DFT results

Crystal, Theory, Eb [meV Å⁻²], Interface spacing [angstrom], Interface dipole Δ [eV]
CH/In2Se3-tet vdW heterojunction, r2SCAN+rVV10, 12.0, 2.78, -0.0562
Mo0.5W0.5Te2/MoSeS vdW heterojunction, r2SCAN+rVV10, 17.7, 3.61, -0.155